Simulation summary

| formula | space group | system | method | remark | result |
|---|---|---|---|---|---|
| Sb2Te2Se3 | #12 | - | r2SCAN+D3(BJ) | - | atomic volume 32.7 Å³/atom |
| WAs2 | #12 | - | r2SCAN+rVV10 | - | average DOS within approximately ±0.4 eV of the Fermi level 0.374 states/eV per atom |
| CaPt2GeSi | P4/nmm | (100) surface, 8.5 Å film | r2SCAN+SOC | - | work function Φ 4.18 eV |
| TiSbTe | #12 | neutral Sb vacancy (V_{Sb}), 30-atom supercell, referenced to the pure elements | r2SCAN+D3(BJ) | doubtful: it includes the strain energy of another functional's geometry | E_f 1.23 eV |
| InPdPtY | - | (110)-oriented film, ca. 12 Å thick, outermost indium exchanged for gallium | r2SCAN | - | average DOS within approximately ±0.2 eV of the Fermi level 0.532 states/eV per atom |
| TlInBr3 | R3 | Hg substituting for In (site 2 of 2), 1 in 6 | PBEsol | - | substitution energy 1.31 eV |
| Zn2Cd2MgSe5 | #160 | - | HSE06 | - | cell parameter a 4.186 Å; unit-cell parameter c 51.56 Å; density 4.932 g/cm^3; mean NN distance 2.539 Å; minimum interatomic distance 2.465 Å |
| TiAu9 | C2/m | Pd substituting for Au (site 2 of 5), 1 in 27 | HSE06 | doubtful: it includes the strain energy of another functional's geometry | substitution energy -0.59 eV |
| Ag14PdPt | #38 | neutral Pt-on-Ag antisite (Pt_{Ag}) (site 5 of 7), 32-atom supercell, referenced to the pure elements | PBEsol | - | E_f 0.01 eV |
| (010)-oriented PdCsBr3 surface | #12 | thickness t = 5.4 Å | HSE12+SOC | - | conduction band minimum below the vacuum level 3.98 eV |
| (11-20)-oriented SnPbSSe surface | #160 | thickness t = 8.4 Å | HSE06 | doubtful: the cells may differ in a second way, such as a distortion that only some of them made, so their differences needn't come from the stated change | computed lowest direct band-gap energy E_dir 1.558 eV |
| FePtNi2 | I4/mmm | (100) surface, 3.6 Å film | BEEF-vdW | - | magnetic moment 1.22 μB/atom |